Calculated properties

tetragonal BaZn2GaGe (I-4m2) (keeping the BaAu2GaGe lattice) was studied in r2SCAN meta-GGA, where its electronic density of states near the Fermi level (within about 0.2 eV) equals 0.407 states/eV per atom, its directionally averaged bare plasma frequency equals 4.284 eV, its in-plane Drude plasma frequency equals 4.452 eV, its Drude plasma frequency for light polarized along c equals 3.927 eV, its directionally averaged resistivity–mean free path product equals 18.14 10⁻¹⁶ Ω m² and its resistivity–mean free path product in the basal plane equals 16.73 10⁻¹⁶ Ω m².
orthorhombic KCd2InSe2S2 (Fmm2) was studied in r2SCAN meta-GGA, where its a equals 9.071 Å, its unit cell dimension b equals 9.803 Å, its c-axis lattice parameter equals 10.37 Å, its calculated density equals 4.328 g/cm3, its mean nearest-neighbour distance equals 2.585 Å and its average distance between Cd and its 4 nearest neighbours equals 2.645 Å.
Within MACE-MPA-0 (machine-learned potential), IrRuGe4 (P4/mmm) is found to have a bulk modulus of 139 GPa.
orthorhombic Nb2PdSi2 (Immm) (under uniaxial strain of +0.75% in the [100] direction) was studied in PET-OMat-S (machine-learned potential), where its min. optical phonon freq. at Γ (imag. as negative) equals 107.6 cm^-1.